Calculated properties

Compound; Space group; Theory; Formation energy per atom [eV atom⁻¹]
ZrOTe; P6₃mc; rev-vdW-DF2; -2.1